Computed values

Task: estimate the vdW-DF3-opt2 result for Cs3NbSe3Te [R3m, No. 160].
Answer: CBM effective mass 1.16 m_0